Calculated properties

r2SCAN+rVV10 predicts that molybdenum dioxydifluoride (MoO2F2) in Fmm2 has a bulk modulus B of 41 GPa.

DD-r2SCANH predicts that zinc blende aluminum monophosphide in F-43m has a minimum direct energy gap less the fundamental gap with the dielectric-dependent hybrid DD-r²SCANH of 2.02 eV.

r2SCAN+rVV10 gives Bi3AuSr5 in P63/mcm a theoretical bandgap of 0.00 eV.

r2SCAN+rVV10 predicts that diantimony pentasulfide (Sb2S5) in P21 has a bulk modulus B of 11 GPa.

Boltzmann equation in r2SCAN gives HgZn3O4 in Pmn21 an off-diagonal share of κ_lat at 300 K with the r2SCAN meta-GGA of 5.00 %, an anisotropy factor κ_lat(max)/κ_lat(min) at T = 300 K from the BTE with the r2SCAN meta-GGA of 1.56, a smallest eigenvalue of the κ_L tensor at 300 K (r2SCAN-BTE) of 3.48 W/(m·K), an average frequency-normalised phonon broadening at 300 K at the r2SCAN level of 2.0 % and a lattice thermal conductivity (κ_xx + κ_yy + κ_zz)/3 at 300 K (r2SCAN, BTE) of 4.52 W/(m·K).

revTPSS predicts that Y2Re3In in R-3m has a crystal density of 12.27 g/cm^3 and a density of states at the Fermi level of 0.64 per eV per atom.

r2SCAN meta-GGA gives gadolinium scandium oxide (GdScO3) in Pnma a shear elastic modulus of 88 GPa and a Young's modulus of elasticity of 228 GPa.

HSE06 hybrid DFT gives Be5Si2N6 in Pmm2 a net magnetization of 0.00 μB/atom.

r2SCAN+rVV10 gives HgSiN in P-3m1 an a-axis plasma energy ħω_p of 5.59 eV, an intraband plasma frequency for b-axis polarisation of 5.59 eV, an unscreened plasma frequency along c of 1.01 eV and a max. eigenvalue of the ω_p tensor of 5.59 eV.

HSE06 hybrid DFT predicts that Au5Gd3O12 in P-1 (remark: the magnetic order is undecided) has a largest local moment of 6.88 μB, a magnetic polarization J of 0.00 T and an E(lowest non-FM order) − E(FM) of -1 meV per magnetic atom.

r2SCAN meta-GGA predicts that Sn2Mn3Li3 in Pn-3m has a net magnetization of 0.51 μB/atom.

r2SCAN+rVV10 predicts that Ga4Ge2As4H5BrCl4 in P3m1 has a theoretical bandgap of 0.90 eV.

an optimally tuned hybrid with spin-orbit coupling gives BeGeAs2 in Pmc21 a theoretical bandgap of 0.60 eV.

r2SCAN+rVV10 gives CuAg2AsSe2S2 in Pmn21 a volume of 21.7 Å³/atom.

r2SCAN meta-GGA predicts that LiKO2 in P63/mmc has a crystal density of 2.54 g/cm^3, an energy above the lowest-energy combination of other phases of 86 meV atom⁻¹ and a cohesive energy per atom of 3.34 eV atom⁻¹.

r2SCAN meta-GGA predicts that WTaCN in Pmm2 has an electrical resistivity due to phonon scattering at 300 K in the direction of highest conductivity, calculated with r²SCAN of 22.81 μΩ-cm, a ρ_max/ρ_min over crystal directions in r2SCAN of 1.03, a ρ_ph(77 K) from Ziman's formula with r2SCAN of 1.92 μΩ-cm, a r2SCAN phonon-limited TCR at 300 K of 0.495 % per K, a r2SCAN Drude scattering time τ at 300 K of 66.2 fs and a r2SCAN plasma frequency of 1.79 eV.

DFT (PBEsol) gives Ru3CoB6 in P3m1 a crystal density of 7.98 g/cm^3, an energy above the lowest-energy combination of other phases of 44 meV atom⁻¹ and a density of states at the Fermi level of 0.15 per eV per atom.

HSE06 hybrid DFT predicts that CdTlRbSe3 in Cmcm has a theoretical bandgap of 0.66 eV.

r2SCAN meta-GGA gives the (100) surface of PbSc2O4 in Pnma a surface formation energy of 0.59 J m⁻².

DFT-LDA predicts that the (101) surface plane of Mo4C3 in C2/m has a surface formation energy of 1.96 J m⁻².

r2SCAN meta-GGA predicts that Sc4As3S in Cmmm has a shear elastic modulus of 66 GPa and a Young's modulus of elasticity of 160 GPa.

DFT (PBEsol) gives Ni2MgGe in Fm-3m a formation enthalpy of -0.31 eV atom⁻¹.

r2SCAN+rVV10 gives MgAlBiTe in R3m a crystal density of 4.94 g/cm^3 and a cohesive energy per atom of 3.11 eV atom⁻¹.

r2SCAN+rVV10 predicts that Bi2Sb2TeSe5S2 in Cm has a volume of 27.9 Å³/atom.

r2SCAN+rVV10 predicts that Cs6Rb2Pd in Fm-3m has a volume of 90.5 Å³/atom.

r2SCAN meta-GGA predicts that scandium orthoniobate (ScNbO4) in I41md has a crystal density of 4.70 g/cm^3, an energy above the lowest-energy combination of other phases of 38 meV atom⁻¹ and a cohesive energy per atom of 6.96 eV atom⁻¹.

PBE0 predicts that TaLuRa2O6 in P-3m1 (remark: without LO-TO splitting) has a highest Γ-point phonon frequency of 845 cm^-1.

r2SCAN+rVV10 gives TlCs2P7 in Cc a shear elastic modulus of 5 GPa and a Young's modulus of elasticity of 14 GPa.

r2SCAN meta-GGA predicts that the (10-1) surface plane of TiZr2O6 in P21/c has a surface formation energy of 1.21 J m⁻².

r2SCAN+U, harmonic predicts that potassium cuprate(III) (KCuO2) in Pmmm has a minimum Γ-point optical phonon frequency using r2SCAN with a Hubbard U correction (imaginary modes negative) of 115 cm^-1, a highest Γ-point phonon frequency without LO-TO splitting (r2SCAN+U) of 662 cm^-1, a lowest phonon frequency at cell-doubling wave vectors (r2SCAN+U, negative if imaginary) of 53 cm^-1, an imaginary soft-mode frequency from r2SCAN with a Hubbard U correction (most negative value, 0 if none) of 0 cm^-1, a maximum phonon frequency (r2SCAN+U) of 701 cm^-1 and an average phonon frequency (r2SCAN+U) of 320 cm^-1.

r2SCAN meta-GGA gives the (0001) surface of LuTaB4 in P6/mmm an E_vac − E_F of 3.45 eV.

r2SCAN, from the optical spectrum predicts that TiZr2Lu5N8 in P-3m1 has a free-carrier plasma energy of 3.19 eV.